[hybrid DFT (HSE06)] (011) beta-CaP2O6 surface, terminated by O over O (out of CaO), Ca, Ca (out of CaO), PO3, 2 O, P and 3 O, from the bulk band edges: electron affinity = 1.2 eV
[hybrid DFT (HSE06)] (001) CsOH·3H2O surface (space group P21/c), terminated by CsH over O, from the bulk band edges: electron affinity = -0.3 eV
[hybrid DFT (HSE06)] InGa2AlO6 (space group C2/c), (001) surface, ending in O over 2 O, from the bulk band edges: electron affinity = 4.3 eV
[r²SCAN+U] (110) BaNiF4 surface (space group Cmc21), terminated by F over Ni, from the bulk band edges: electron affinity = 2.1 eV
[r²SCAN+rVV10] (31-1) Al2(SO4)(OH)3Cl·6H2O surface (space group C2/c), terminated by H (out of O2H3) over 2 H, half a layer of O, H, O2H2 (out of O2H3) and OH, from the bulk band edges: electron affinity = 1.6 eV
[hybrid DFT (HSE06)] (011) C4H8K2N4NiO10 surface (space group P21/c), terminated by 2 H over H, from the bulk band edges: electron affinity = 1.5 eV
[hybrid DFT (HSE06)] (021) RbMnCl3·2H2O surface (space group P-1), terminated by ClH over RbMnClH2O2, from the bulk band edges: electron affinity = 1.6 eV
[hybrid DFT (HSE06)] (10-11) β-WSi2 surface, terminated by Si over WSi, from the bulk band edges: electron affinity = 4.2 eV
[r²SCAN+U] (112) CuNiCr2O8 surface (space group C2/m), terminated by O over 2 O, O and Cr, from the bulk band edges: electron affinity = 6.7 eV
[hybrid DFT (HSE06)] (100) Rb2Cu(H2P2O7)2·2H2O surface (space group P-1), terminated by H (out of HO) over O (out of HO) and Rb, from the bulk band edges: electron affinity = 2.6 eV
[hybrid DFT (HSE06)] (1110) MgHg4S5 surface (space group I-4m2), terminated by MgHg4S5 over MgHg4S5, from the bulk band edges: electron affinity = 5.2 eV
[hybrid DFT (HSE06)] (121) TmFeO3 surface (space group Pnma), terminated by O over 2 O, O and O, from the bulk band edges (remark: 4f levels left out): electron affinity = 3.6 eV